Calculations on GaCr₃VSe₈ (space group R3m, No. 160) with r2SCAN yield a size of the Cr NMR quadrupolar coupling C_Q of 3.39 MHz, a maximum chromium nuclear quadrupole resonance (NQR) frequency of 1.89 MHz, a V_zz(V) of 1.86 ×10²¹ V/m², an asymmetry parameter of the electric field gradient at V of 0.00, a size of the V NMR quadrupolar coupling C_Q of 2.33 MHz and a maximum vanadium nuclear quadrupole resonance (NQR) frequency of 0.500 MHz.
Calculations on SrCo₂Ga₉ (space group P6/mmm, No. 191) with r2SCAN yield a size of the Co NMR quadrupolar coupling C_Q of 19.7 MHz and a maximum cobalt nuclear quadrupole resonance (NQR) frequency of 4.22 MHz.
Calculations on CaPbMnBr₆ (space group P3̄1c, No. 163) with r2SCAN+U+rVV10 yield a size of the Br NMR quadrupolar coupling C_Q of 119 MHz and a maximum bromine nuclear quadrupole resonance (NQR) frequency of 67.4 MHz.
Calculations on L10 PdZn (space group P4/mmm, No. 123) with r2SCAN yield a size of the Zn NMR quadrupolar coupling C_Q of 2.52 MHz and a maximum zinc nuclear quadrupole resonance (NQR) frequency of 0.756 MHz.
Calculations on RbK₂AcCl₆ (space group P2₁/c, No. 14) with r2SCAN+rVV10 yield a size of the K NMR quadrupolar coupling C_Q of 2.01 MHz, a maximum potassium nuclear quadrupole resonance (NQR) frequency of 1.09 MHz, a V_zz(Ac) of 9.35 ×10²¹ V/m² and an asymmetry parameter of the electric field gradient at Ac of 0.66.
Calculations on LaYCuZn (space group P4mm) with r2SCAN yield a size of the Zn NMR quadrupolar coupling C_Q of 2.89 MHz and a maximum zinc nuclear quadrupole resonance (NQR) frequency of 0.868 MHz.
Calculations on Ag6Zn2Al (space group C2/c) with r2SCAN yield a size of the Al NMR quadrupolar coupling C_Q of 0.768 MHz and a maximum aluminum nuclear quadrupole resonance (NQR) frequency of 0.211 MHz.
With r2SCAN, we obtain for Y2FeGa3 (space group P63/mmc) a size of the Ga NMR quadrupolar coupling C_Q of 32.9 MHz and a maximum gallium nuclear quadrupole resonance (NQR) frequency of 17.2 MHz.
Calculations on Ba₆P₃Br₂Cl (space group P3̄m1, No. 164) with r2SCAN+rVV10 yield a size of the Cl NMR quadrupolar coupling C_Q of 2.92 MHz and a maximum chlorine nuclear quadrupole resonance (NQR) frequency of 1.46 MHz.
With r2SCAN, we obtain for Sr2CaCu9 (space group R-3m) a size of the Ca NMR quadrupolar coupling C_Q of 3.29 MHz and a maximum calcium nuclear quadrupole resonance (NQR) frequency of 0.705 MHz.
Calculations on KInGe2Cl8 (space group P-1) with r2SCAN+rVV10 yield a size of the In NMR quadrupolar coupling C_Q of 249 MHz, a maximum indium nuclear quadrupole resonance (NQR) frequency of 41.4 MHz, a V_zz(Ge) of -14.2 ×10²¹ V/m², an asymmetry parameter of the electric field gradient at Ge of 0.20, a size of the Ge NMR quadrupolar coupling C_Q of 67.5 MHz and a maximum germanium nuclear quadrupole resonance (NQR) frequency of 11.2 MHz.
Calculations on Ba₂ZnScSe₅ (space group Cmc2₁, No. 36) with r2SCAN+rVV10 yield a size of the Sc NMR quadrupolar coupling C_Q of 7.60 MHz and a maximum scandium nuclear quadrupole resonance (NQR) frequency of 1.49 MHz.